First-principles data

Calculations on the initial complex of Sn(C₂H₅)₂(CH₃)₂ with Zn(C₂H₅)₂ on the gas-phase ligand-exchange pathway to Sn(C₂H₅)₃(CH₃) + Zn(C₂H₅)(CH₃) (total electron spin 0) with ωB97X-D3(BJ) yield a Sn-C bond length (bond that breaks during the reaction) of 2.14 angstrom, a MBO(Sn–C) for the bond broken during the reaction of 1.02, a Zn-C bond length (bond that breaks during the reaction) of 1.96 angstrom, a MBO(Zn–C) for the bond broken during the reaction of 0.98, a Sn–C distance (bond formed in the reaction) of 3.87 angstrom and a bond order (Mayer) of the Sn–C bond formed on going from reactants to products of 0.00.